First-principles data

Q: What does PBEsol on HSE06 geometries give for the Be-H pair (Be_C–H_i) in cubic diamond (C) (charge state 0, total spin 1/2, point group approx. Cs) (remark: probably depends on the cell's size)?
A: The net spin on all the Be atoms is 0.06 electrons, the net spin on all the C atoms is 0.92 electrons and the net spin on all the H atoms is 0.02 electrons.